Simulation summary

r2SCAN+rVV10 predicts that acetylacetone (enol) adsorbed on Si(100)-(2×1), with one Cl on each dimer atom (coverage 0.85 per nm², intact) (remark: not checked against measurements) has an adsorption energy (negative if bound) of -0.39 eV.